Formula & Space group & System & Method & Remark & ²⁷Al isotropic hyperfine coupling constant [MHz] & ²⁷Al dipolar hyperfine coupling b (A∥ = a_iso + 2b) [MHz] \\
\hline
w-AlN & - & Ca-Ge pair (CaAl–GeAl), charge +1, spin 1/2, about C1 symmetry, nucleus: Al with 4 N at 1.86 to 1.90 Å, 1.9 Å from the atom with the most spin, the higher in isotropic coupling's size of 2 such & r2SCAN on HSE06 geometries & the isotropic part lacks core polarization & -26.4 & 0.55 \\
α-Al2O3 & R-3c & Tc on Al's site, charge +3, spin 1/2, about C1 symmetry, nucleus: Al with 6 O at 1.81 to 2.08 Å, 3.61 Å from the atom with the most spin & HSE06 & the isotropic part lacks core polarization & 4.78 & 1.23 \\